{"compound": "Li2O", "space_group": "P42/mnm", "system": "(001) surface, 10.7 Å film", "method": "sX-LDA", "theoretical smallest direct gap [eV]": 4.134}
{"compound": "TaPd5Al", "space_group": "P4/mmm", "system": "neutral Al vacancy, 28-atom cell", "method": "r²SCAN", "density of states within about 0.4 eV of the Fermi level [states/eV per atom]": 0.200}
{"compound": "WTiMo2S8", "space_group": "Pmm2", "system": "neutral sulfur vacancy (VS) (next to 2 Mo and 1 W), supercell of 24 atoms", "method": "HSE03", "density of states within about 0.4 eV of the Fermi level [states/eV per atom]": 0.247}
{"compound": "Ga3AlN3P", "space_group": "R3m", "method": "DFT-LDA", "elastic constant C13 [GPa]": 76.18, "elastic constant C33 [GPa]": 310.8, "elastic constant C44 [GPa]": 74.32, "Poisson's ratio (Hill average)": 0.264, "Vickers hardness (empirical estimate) [GPa]": 13.13}
{"compound": "CaMg2Pt", "space_group": "Pnma", "system": "neutral antisite calcium on the platinum sublattice (CaPt), relative to the pure elements, supercell of 32 atoms", "method": "HSE", "remark": "doubtful: it includes the strain energy of another functional's geometry", "formation energy [eV]": 4.6}
{"compound": "Sr6TiMnSn2O14", "space_group": "Amm2", "method": "BEEF-vdW", "largest spin moment on one atom [μB]": 2.681}
{"compound": "In4Ga2As5Sb", "space_group": "P1", "system": "neutral As vacancy (site 1 of 5), 24-atom cell", "method": "vdW-DF3-opt1", "theoretical gap between filled and empty levels [eV]": 0.000}
{"compound": "Cd4HgS2Se3", "space_group": "Cm", "method": "SCAN", "theoretical widest gap near the Fermi level [eV]": 0.321, "theoretical gap between filled and empty levels [eV]": 0.321}
{"compound": "FeCo3Ni8", "space_group": "P-31m", "method": "HSE12s", "density of states within about 0.4 eV of the Fermi level [states/eV per atom]": 0.321, "spin polarisation near the Fermi level [%]": -26.28, "largest spin moment on one atom [μB]": 3.447}
{"compound": "VPt3S4Se4", "space_group": "Pm", "system": "freestanding sheet, 2 ML", "method": "r²SCAN", "remark": "doubtful", "electron affinity [eV]": 5.3}
{"compound": "Cr2TiHf2N5", "space_group": "R-3m", "system": "neutral titanium vacancy (VTi), relative to the pure elements, supercell of 40 atoms", "method": "r2SCAN+rVV10", "formation energy [eV]": 2.7}
{"compound": "WMo9", "space_group": "P4/mmm", "system": "(110) surface, t_film = 4.4 Å", "method": "HSE12", "remark": "doubtful", "density of states within about 0.2 eV of the Fermi level [states/eV per atom]": 0.655}
{"compound": "Hg2Zn2SeTe3", "space_group": "P-4m2", "system": "In substituting for Zn, 1 in 8", "method": "r2SCAN+D3(BJ)-ATM", "remark": "doubtful: it includes the strain energy of another functional's geometry", "substitution energy [eV]": 0.8}
{"compound": "CoNi2Se4", "space_group": "C2/m", "system": "(001) surface, t_film = 10.6 Å", "method": "BEEF-vdW", "remark": "doubtful: it includes the strain energy of another functional's geometry", "surface energy [J/m²]": 0.9}
{"compound": "Sr2Cu", "space_group": "I4/mcm", "system": "(101) surface, t_film = 7.7 Å", "method": "HSE", "theoretical band gap [eV]": 0.0}
{"compound": "Ti2CrCN2", "space_group": "Immm", "method": "r²SCAN", "lattice constant a [Å]": 2.995, "lattice constant b [Å]": 4.220, "lattice constant c [Å]": 8.991, "density [g/cm³]": 5.487, "mean distance to the nearest neighbour [Å]": 2.097, "shortest distance between two atoms [Å]": 2.090}
{"compound": "LiCu3TiTe4", "space_group": "P-43m", "method": "GGA-PBEsol", "median energy of the optical transitions [eV]": 3.257}
{"compound": "YIrBi", "space_group": "P-62m", "system": "(10-10) surface, t_film = 6.6 Å", "method": "MS0", "density of states within about 0.2 eV of the Fermi level [states/eV per atom]": 0.661}
{"compound": "CuTe2Se2", "space_group": "P-1", "method": "GGA-PBEsol", "lattice constant a [Å]": 5.189, "lattice constant b [Å]": 6.221, "lattice constant c [Å]": 8.597}
{"compound": "Mn3AlB4", "space_group": "Pmmm", "system": "neutral boron vacancy (VB) (3-fold site), supercell of 32 atoms", "method": "HSE", "density of states within about 0.4 eV of the Fermi level [states/eV per atom]": 0.233, "spin polarisation near the Fermi level [%]": -32.36, "net spin moment of the cell [μB]": 30.9, "largest spin moment on one atom [μB]": 2.805}
{"compound": "TiPt", "space_group": "P4/mmm", "method": "MS-PBEl", "theoretical band gap [eV]": 0.0}
{"compound": "Sn3GeSi", "space_group": "Cm", "system": "neutral tin vacancy (VSn) (site 3 of 6), relative to the pure elements, supercell of 30 atoms", "method": "PET-OMAD-S (machine-learned potential)", "formation energy [eV]": 2.3}
{"compound": "Ca9Ag18Cd2Ga16", "space_group": "C2/m", "system": "pair in the far arrangement", "method": "r²SCAN", "density of states within about 0.4 eV of the Fermi level [states/eV per atom]": 0.459, "interaction energy of the pair (negative for attraction) [eV]": -0.029}
{"compound": "Ca5S4Se", "space_group": "C2/m", "system": "(010) surface, 4.0 Å film", "method": "GGA-PBEsol", "ionization potential [eV]": 4.9}